Computed values

We ran MACE-MPA-0 (machine-learned potential) on cesium lithium sulfide (CsLiS) (P-6m2, hexagonal) and found that its elastic stiffness constant C<sub>44</sub> is 11.78 GPa, its Poisson's ratio (Hill) is 0.238, its v<sub>L</sub> (polycrystal) is 3.669 km/s, its shear sound speed (polycrystalline) is 2.150 km/s and its elastic Debye temperature θ<sub>D</sub> is 233.6 K.